formula  symmetry  system  method  remark  CBM depth below vacuum [eV]
chalcopyrite AgGaS2  I-42d  (110) surface, 8.2 Å film  DFT (PBE)  -  4.4
MoSSe  #62  freestanding sheet, 4 layers  r²SCAN+D3(BJ)-ATM  -  4.2
Na4SnS4  P-421c  (001) surface, 7.0 Å film  DFT (PBE)  -  3.8
In₃PAsSb  #156  (11-20) surface plane, 4.3 Å film  MS2  -  3.6
orthorhombic SnF₂  -  (001) surface plane, 12.3 Å film  HSEsol  -  2.0
B3 AlP  -  (110) surface plane, 5.8 Å film  SCAN  -  5.1
NbVO₅  #8  (010) surface plane, 9.3 Å film  DFT-LDA  -  5.3
SnPb₃Te₂Se₂  -  freestanding sheet  HSE06@PBE  doubtful  3.1
B₂NP  #156  (11-20) surface plane, 7.2 Å film  HSE06 hybrid DFT  -  3.5
MgZnO2  Pmc21  (010) surface, 17.0 Å film  HSE06@PBE  -  4.1
Al₂O₃  -  film with its surfaces parallel to the (0001) planes, about 13 Å thick, with In for the outermost Al  DFT-LDA  -  2.8
ordered Sn₀.₅Ge₀.₅O₂  #14  (010) surface plane, 9.4 Å film  PBE+D3(BJ)  -  6.5